According to GGA-PBEsol, Li3Al2 in R-3m (+2% biaxial strain in the (0001) plane) has an electronic density of states near the Fermi level (within about 0.2 eV) of 0.203 states/eV per atom, an E$_{strained}$ − E$_{unstrained}$ of 5.010 meV/atom and a mean in-plane normal stress in the tension-positive convention of 2.382 GPa.
At the r²SCAN level, InS in Pnma, No. 62 shows an electronic density of states near the Fermi level (within about 0.2 eV) of 0.189 states/eV per atom and a total-energy difference E − E_Pnnm of 118.6 meV/atom.
According to GGA-PBEsol, Cu6P3As in R-3m has an electronic density of states near the Fermi level (within about 0.2 eV) of 0.603 states/eV per atom.
According to GGA-PBEsol, SnSi4Ge5 in R3m (-1.5% biaxial strain in the (10-10) plane) has an electronic density of states near the Fermi level (within about 0.2 eV) of 0.068 states/eV per atom, an E$_{strained}$ − E$_{unstrained}$ of 5.163 meV/atom and a mean in-plane normal stress in the tension-positive convention of -2.355 GPa.
According to DFT-LDA, Co$_2$Au in P6$_3$/mmc, No. 194 (under 6 GPa pressure) has an electronic density of states near the Fermi level (within about 0.2 eV) of 1.633 states/eV per atom, a spin polarization ratio near the Fermi energy of -79.38 % and a maximum spin magnetic moment on a single atom of 1.774 μ_B.
At the DFT-LDA level, PtCu3Sn4 in P2/m (+2% biaxial strain in the (010) plane) shows an electronic density of states near the Fermi level (within about 0.2 eV) of 0.338 states/eV per atom, an E$_{strained}$ − E$_{unstrained}$ of 5.177 meV/atom and a mean in-plane normal stress in the tension-positive convention of 2.204 GPa.
According to LAK, γ'-MoC in P63/mmc has an electronic density of states near the Fermi level (within about 0.2 eV) of 0.312 states/eV per atom.
At the DFT-LDA level, fcc In shows an electronic density of states near the Fermi level (within about 0.2 eV) of 0.442 states/eV per atom, an average band velocity magnitude at E$_F$ of 14.72 10⁵ m/s, an energy relative to bcc of -11.75 meV/atom, a G$_{Hill}$ of 3.75 GPa, a VRH Young's modulus of 10.98 GPa and a Hill-averaged Poisson ratio of 0.464. In the lab, In (A6, I4/mmm) shows a shear modulus of 3.68 GPa. In the lab, In (face-centred tetragonal, I4/mmm) shows a Young's modulus of 10.8 GPa. In the lab, In (tetragonal) shows a Poisson's ratio of 0.45 (polycrystal, derived from measured elastic moduli).
According to r²SCAN, CdPbSe$_2$ in P4mm, No. 99 has an electronic density of states near the Fermi level (within about 0.2 eV) of 0.115 states/eV per atom.
At the LAK level, W2IrAg in Pmm2 (at 3 GPa) shows an electronic density of states near the Fermi level (within about 0.2 eV) of 0.604 states/eV per atom and an average band velocity magnitude at E$_F$ of 4.142 10⁵ m/s.
At the r²SCAN level, NbCrAlC in P6$_3$mc, No. 186 shows an electronic density of states near the Fermi level (within about 0.2 eV) of 0.502 states/eV per atom.
According to GGA-PBEsol, Hf$_2$TiNb$_2$N$_5$ in Immm, No. 71 ((010) biaxial strain, ε$_∥$ = +2.25%, ε$_⊥$ = 0) has an electronic density of states near the Fermi level (within about 0.2 eV) of 0.445 states/eV per atom, an E$_{strained}$ − E$_{unstrained}$ of 23.97 meV/atom and a mean in-plane normal stress in the tension-positive convention of 15.24 GPa.
At the optB88-vdW level, Mo$_3$Ru$_3$P$_2$ in Pm, No. 6 (under 6 GPa pressure) shows an electronic density of states near the Fermi level (within about 0.2 eV) of 0.749 states/eV per atom.
At the GGA-PBE level, YNi$_2$B$_2$C in I4/mmm, No. 139 (-1% axial strain in the [001] direction) shows an electronic density of states near the Fermi level (within about 0.2 eV) of 0.461 states/eV per atom, an E$_{strained}$ − E$_{unstrained}$ of 0.572 meV/atom and a σ$_{uniaxial}$ (tensile > 0) of -1.778 GPa.
According to r2SCAN+rVV10, ZrWSi$_2$ in Pmmm, No. 47 has an electronic density of states near the Fermi level (within about 0.2 eV) of 0.514 states/eV per atom and an average band velocity magnitude at E$_F$ of 5.874 10⁵ m/s.
At the GGA-PBEsol level, δ2-MoN (uniaxial [0001] strain of -4.5%, laterally clamped) shows an electronic density of states near the Fermi level (within about 0.2 eV) of 0.440 states/eV per atom, an average band velocity magnitude at E$_F$ of 7.144 10⁵ m/s, an E$_{strained}$ − E$_{unstrained}$ of 55.50 meV/atom and a σ$_{uniaxial}$ (tensile > 0) of -42.34 GPa.